First-principles data

ωB97X-D3(BJ) gives gaseous Mo(CO)3(NH3)⁻ (doublet, anion of: amminetricarbonylmolybdenum) a maximum C-Mo-N angle of 172 °.